[r²SCAN] MoSi2-type Ti2Pd in I4/mmm, Pb dopant on a Pd site (Pb_Pd), 1/9 substitution: density of states within about 0.4 eV of the Fermi level = 0.758 states/eV per atom
[r²SCAN] Co2Pt5Ni5 in C2/m, Ga dopant on a Pt site (Ga_Pt) (next to 8 Ni and 4 Pt), 1/15 substitution: density of states within about 0.4 eV of the Fermi level = 0.910 states/eV per atom, spin polarisation near the Fermi level = -60.95 %, net spin moment of the cell = 28.75 μB, largest spin moment on one atom = 2.153 μB